First-principles data

According to r²SCAN, RbAuC2 [P4/mmm, tetragonal] has a volume per atom of 26 Å³ per atom.

At the r²SCAN level, SiGe [P6_3mc, hexagonal] shows a volume per atom of 21 Å³ per atom.

According to SCAN+rVV10, Ge2Bi2Te3Se3 [Cm, monoclinic] has a volume per atom of 31 Å³ per atom.

According to r2SCAN+SOC, Sc2RuCd2 [I4/mmm, tetragonal] has a volume per atom of 19 Å³ per atom.